DFT results

B20 PtAl [P213] by r²SCAN -> crystal density 12.70 g/cc, decomposition energy (negative if stable) -82 meV per atom, atomization energy per atom 5.75 eV per atom, DOS at EF 0.14 per eV per atom; vs measured: density 12.8 g/cm³ (X-ray)